Zn₃Pb₅O₈ (P4mm) by MACE-MPA-0+D3(BJ) (machine-learned potential) (remark: without LO-TO splitting) => top zone-centre optical mode 542 cm-1
ZnHgSeTe (P3m1), on the lattice of CdHgSeTe by DFT (PBEsol) => average nearest-neighbor distance 2.626 Å, average of the 4 shortest interatomic distances from the Zn site 2.674 Å
CoAgSi₂ (Pmn2₁), at 6 GPa by PET-OMat-S (machine-learned potential) => V/N 13.6 Å3/atom
SnSSe (P2/m), +1% uniaxial strain along [001] by PBE+D3(BJ) => energy relative to the unstrained structure 0.740 meV per atom, longitudinal stress in uniaxial tension (+) or compression (−) 0.982 GPa